Crystal  Space group  Case  Functional  Remark  Result
Ru(EtCp)2 adsorbed on bare Ru(0001)  -  adsorbed without dissociation, 0.99/nm²  r2SCAN+rVV10  at best metastable, as a reacted form is lower in r2SCAN+rVV10  Q_Bader(adsorbate), net -0.05 e; ΔΦ_ads -1.75 eV
bulk MgF2 crystal  P42/mnm  etch reaction MgF2(s) + PMe3(g) → MgF2(PMe3)(g)  RPBE//r2SCAN+rVV10  only r2SCAN+rVV10 has a lab check's verdict  net reaction energy per atom removed 2.20 eV
the gas-phase dissociative ionization e⁻ + Ta(NtBu)Br → Ta(NtBu) + Br⁺ + 2 e⁻  -  -  B2GP-PLYP-D3(BJ)//ωB97X-D3(BJ)  not checked against measurements; includes a large, rough spin-orbit shift; a ground state's spin is unsure  thermodynamic energy threshold E_thr at 0 K 15.59 eV
gas-phase dissociation SnMe(vinyl)⁻ → SnMe⁻ + C2H3  -  -  ωB97M-V//ωB97X-D3(BJ)  not checked against measurements  fragmentation energy at 0 K 2.82 eV
Si-H cleavage reaction between the F⁻ anion and silicon in aqueous media (cluster model: SiH(SiH3)2-H)  -  2 added explicit waters, c(etchant) = 1 mol/L, along the associative path  ωB97M-V/SMD//B3LYP-D4  this method missed its lab check  Gibbs free energy of the reactant complex relative to the separated reactants at 25 °C 26.1 kJ mol⁻¹; Gibbs free energy change at 25 °C from the separated reactants to transition state 1 (Si-F bond-forming step) 48.5 kJ mol⁻¹; Gibbs energy of the addition intermediate at 25 °C measured from the isolated reactants 39.2 kJ mol⁻¹; relative Gibbs energy of TS2 (Si-H cleavage and H transfer, 25 °C, separated reactants = 0) 109.7 kJ mol⁻¹; ΔG of the product complex vs. separated reactants (25 °C) -19.3 kJ mol⁻¹
the third transition state in the aqueous oxidation of the Si-Ge bond of SiH2(OH)-Ge(SiH3)3 (a cluster model of SiGe) by H2O2  -  3 further explicit waters, etchant at 1 mol/L, multistep oxidation; at this point: Ge-O forms, Si-Ge breaks, O-O breaks and 2 H transfers  B3LYP-D4/C-PCM  -  Si–Ge_LG distance (LG: leaving group) 2.554 Å; imaginary frequency magnitude 436 1/cm
O vacancy in W(110)/a-SiO2/W(110) with Δn_O = +1.8 nm⁻²  -  interface 1, a-SiO2 side, 3.9 Å from the electrode's surface plane, site bonded to 2 Si, 8.8×10¹³ /cm²  HSE06  one site in one model; only its sign was checked against measurements  electron Schottky barrier shift (positive if the effective work function rises) -0.06 eV
3C polytype of SiC (F-43m) with gallium substituting for 6.25% of the silicon at a dopant density of 3.0×10²¹ cm⁻³  -  without spin-orbit coupling, periodic arrangement of neutral dopant atoms, undoped bulk r2SCAN cell dimensions  LAK on r2SCAN geometries  not checked against measurements  energy of the VBM above the Fermi level for the undoped host at the same hole concentration, assuming rigid bands 0.267 eV; rigid-band density of states at the Fermi level of the undoped host at the same hole concentration 1.6e+22 per eV per cm³
Ir(CH2CHCH2)(CO)3 + H → Ir(CO)3 + CH3CHCH2 reaction with all species adsorbed on Ir(211)  -  -  harmonic transition-state theory on optB88-vdW//rev-vdW-DF2  the same calculation in rev-vdW-DF2 missed its lab check on barriers; a lower minimum lies just before the saddle; only an estimate, as no saddle converged  log10 of the forward rate coefficient in s⁻¹ per surface site at 200 °C, for unit coverages of the reactants 8.5; log10 of the forward rate coefficient in s⁻¹ per surface site at 300 °C, for unit coverages of the reactants 9.6; log10 of the forward rate coefficient in s⁻¹ per surface site at 400 °C, for unit coverages of the reactants 10.3
anatase TiO2 supercell of 8 formula units with 2 La substituting for Ti and 2 Cl for O  -  most stable of the configurations tested, unstressed  r2SCAN+rVV10  this method missed its lab check; the rutile cell is probably only metastable; the rutile cell is partly reconstructed; the anatase cell is probably only metastable; the anatase cell is partly reconstructed; these methods wrongly put other TiO2 phases below rutile  energy with the rutile phase taken as zero -1.3 meV per formula unit
gas-phase reaction Ga(dmp) → Ga + dmp  -  dmp: 3-dimethylaminopropyl  a collision-limit estimate on PBE0-D3(BJ)  not checked against measurements  log₁₀ of the upper-bound high-pressure-limit rate coefficient in s⁻¹ at 200 °C -13.5; log₁₀ of the upper-bound high-pressure-limit rate coefficient in s⁻¹ at 300 °C -8.1; log₁₀ of the upper-bound high-pressure-limit rate coefficient in s⁻¹ at 400 °C -4.3
amorphous In-Ga oxide (In:Ga = 1:5)  -  H atom (of a hydroxyl; nearest O at 0.999 and 1.73 Å; its O has Ga at 1.91 Å (which has 4 O), Ga at 1.97 Å (5 O)) at interstitial H (charge +1; as a hydroxyl; nearest metals Ga at 2.3 Å, Ga at 2.4 Å, Ga at 2.5 Å, In at 3.1 Å and In at 3.2 Å)  LAK on r2SCAN geometries  such values missed their lab check, which had only other elements; a learned potential made the glass  quadrupolar coupling C_Q(²H) 0.195 MHz; η (EFG) 0.08
the gas-phase oxidative addition Ru(tmm)(CO)2 + NH3 → RuH(NH2)(tmm)(CO)2  -  tmm: trimethylenemethane  ωB97M-V//ωB97X-D3(BJ)  this method missed its lab check on transition metals' reaction enthalpies; a species has a lower, rearranged form  enthalpy of reaction at 298 K 93.5 kJ mol⁻¹; ΔrG(100 °C, 1 bar) 148.1 kJ mol⁻¹; ΔrG(200 °C, 1 bar) 162.7 kJ mol⁻¹; ΔrG(300 °C, 1 bar) 176.9 kJ mol⁻¹; ΔrG(400 °C, 1 bar) 191.0 kJ mol⁻¹
parallel bilayer of ZrSe2 midway between AbC AbC and AbC BcA stacking  -  stacking notation starts at the bottom, capitals mark anions  HSE06-D3(BJ) on r2SCAN+rVV10 geometries  not checked against measurements; sensitive to the layer spacing, which this method didn't relax  E − E(AbC AbC) 47.70 meV per unit cell
O_i in a-InGaZnO4  -  at a site where it rests at charge 0 as a peroxide ion, with O bonded to Ga at 1.84 Å, In at 2.18 Å, and O bonded to Zn at 1.98 Å, Zn at 2.02 Å, Fermi level at the conduction band minimum, against ½O2  HISS  a learned potential made the glass; not checked against measurements, and a related check on crystals missed; a single hole may be bound too weakly; one site in one model  energy required to form the defect in charge state -1 -0.01 eV
gas-phase dissociative electron attachment e⁻ + Ru(allyl)Br(CO) → RuBr(CO) + allyl⁻  -  -  PBE0-D3(BJ)//ωB97X-D3(BJ)  not checked against measurements; a ground state's spin is unsure  thermodynamic energy threshold E_thr at 0 K 2.79 eV